First-principles data

At the PBEsol level, a (10-10) slab of NaTl2CrCl6 (P-3m1) (11.9 Å film) shows an ionization energy of 5.74 eV.
At the MS0 level, a (010) slab of Mg2CdS2Se (Cmc2_1) (10.7 Å film) shows an ionization energy of 6.39 eV.
According to EV93, a (110) slab of Cu2SiS3 (Cmc2_1) (5.4 Å film) has an ionization energy of 4.94 eV.
At the r2SCAN level, a (11-20) slab of ordered CdSe0.75Te0.25 (R3m) (4.4 Å film) shows an ionization energy of 5.88 eV.
At the r2SCAN level, S substituting for Se (site 1 of 2) in a sheet of antimony selenide (1 in 18) (remark: doubtful: the result may have an error that comes from the set-up or the analysis) shows an ionization energy of 5.14 eV.
According to vdW-DF3-opt2, a two-dimensional structure of CuP2BiSe6 (R-3) (1 layer) (remark: doubtful) has an ionization energy of 5.95 eV.
According to LDA, a (010) slab of GaAlNSb (Cc) (3.7 Å film) has an ionization energy of 5.39 eV.
According to HSE06, a (110) slab of thortveitite-type cobalt pyroarsenate (14.9 Å film) (remark: doubtful: the cells may differ in a second way, such as a distortion that only some of them made, so their differences needn't come from the stated change) has an ionization energy of 7.78 eV.
At the MS2 level, a (10-10) slab of LiRhSe2 (P-3m1) (16.3 Å film) shows an ionization energy of 5.44 eV.
According to vdW-DF-cx, a (001) slab of Ca3TaN3 (Cmcm) (12.7 Å film) has an ionization energy of 3.30 eV.
According to HSE06, a (010) slab of ordered Mg0.25Zn0.75Se0.25Te0.75 (Cm) (4.3 Å film) has an ionization energy of 6.32 eV.
At the HISS level, a (010) slab of Ca2MgPAs (Cmc2_1) (7.9 Å film) shows an ionization energy of 3.73 eV.
According to revTPSS, the (11-20) surface of Pb4SnSSe4 (R3m) (6.4 Å film) has an ionization energy of 4.51 eV.
According to r2SCAN, a two-dimensional structure of RhPCl2 (remark: doubtful) has an ionization energy of 7.40 eV.
According to r2SCAN, the (110) surface of Ag2PbBr4 (C2/m) (12.7 Å film) has an ionization energy of 6.40 eV.
According to HSE06@PBE, a two-dimensional structure of ordered In0.5Ga0.5S (P6_3mc) (3 layers) (remark: doubtful) has an ionization energy of 6.79 eV.